Calculated properties

Compound, Case, Theory, Remark, Result
a free-standing (100) film of 6 cation layers cut from polar orthorhombic (Pca21) ZrO2, "polar axis c, 1×2 cell, bare, doped with 1 N for O and 1 F for O per 51 Å² cell, dopants in the middle layers", one-shot HSE06 on r2SCAN+rVV10 orbitals and geometries, not checked against measurements; the doped film is only metastable, solution energy of N taking up HF and NH3 and giving off H2O 1.822 eV per N
unsupported (-111) nanosheet comprising 6 cationic layers of m-HfO2 (P21/c), "bare, doped with 2 N for O and 1 O vacancy per 44 Å² cell, dopants in the second cation layer", PBEsol on r2SCAN+rVV10 geometries, not checked against measurements; includes a move of the O vacancy to the surface, dopant solution energy referenced to NH3 (taken up) and H2O (released) 2.592 eV per N; ΔE_vac(doped) − ΔE_vac(undoped) with ΔE_vac taken as dopant-side face minus far face -0.50 eV